TiMnRh2 (Fm-3m) by r²SCAN -> real permittivity ε′ at 633 nm 6.6, imaginary dielectric function ε2(633 nm) 25
SrYS2 (R-3m, no. 166) by r²SCAN -> real permittivity ε′ at 633 nm -1.2, imaginary dielectric function ε2(633 nm) 1.2
LaScZn2In2 (P3m1, no. 156) by r²SCAN -> real permittivity ε′ at 633 nm -3.0, imaginary dielectric function ε2(633 nm) 21
PdCuZnAl (P4mm, no. 99) by r²SCAN -> real permittivity ε′ at 633 nm -15, imaginary dielectric function ε2(633 nm) 7.6
SrSb (P-62m, no. 189) by r2SCAN+rVV10 -> real permittivity ε′ at 633 nm 3.5, imaginary dielectric function ε2(633 nm) 15
Ti3PdO (I4/mcm, no. 140) by r²SCAN -> real permittivity ε′ at 633 nm -0.32, imaginary dielectric function ε2(633 nm) 17
La6Cu5Al (Cmmm, no. 65) by r²SCAN -> real permittivity ε′ at 633 nm -3.5, imaginary dielectric function ε2(633 nm) 18
Mg8GaAl2 (Immm) by r²SCAN -> real permittivity ε′ at 633 nm -34, imaginary dielectric function ε2(633 nm) 37
DyAu2Si2 (I4/mmm, no. 139) by r²SCAN -> real permittivity ε′ at 633 nm 4.6, imaginary dielectric function ε2(633 nm) 16
V6AuGa (Pm-3) by r²SCAN -> real permittivity ε′ at 633 nm 0.31, imaginary dielectric function ε2(633 nm) 29
Y2VB6 (P6/mmm, no. 191) by r²SCAN -> real permittivity ε′ at 633 nm 5.7, imaginary dielectric function ε2(633 nm) 17
Ca2Cu2As3 (Cmcm, no. 63) by r²SCAN -> real permittivity ε′ at 633 nm 7.5, imaginary dielectric function ε2(633 nm) 3.7